Q: What does r²SCAN+rVV10 give for Ag grown pseudomorphically on Nb(100) (remark: this method missed its lab check on wetting)?
A: The energy per atom to add monolayer 1 from the unstrained bulk metal (negative if it wets) is -0.36 eV, the energy per atom to add monolayer 2 from the unstrained bulk metal is -0.15 eV, the energy per atom to add monolayer 3 from the unstrained bulk metal is 0.07 eV, the change in surface energy from the first monolayer, against the bulk metal is -0.53 J/m², the binding energy per atom of the first monolayer against free atoms (positive if bound) is 3.53 eV and the energy per atom to bury the first monolayer under the substrate's top layer is 1.82 eV.

Task: estimate the r²SCAN+rVV10 result for Pd grown pseudomorphically on the clean TiC(100) surface (remark: this method missed its lab check on wetting; this method wrongly makes the bulk metal magnetic).
Answer: energy per atom to add monolayer 1 from the unstrained bulk metal (negative if it wets) 0.22 eV, energy per atom to add monolayer 2 from the unstrained bulk metal 0.08 eV, energy per atom to add monolayer 3 from the unstrained bulk metal 0.01 eV and change in surface energy from the first monolayer, against the bulk metal 0.38 J/m²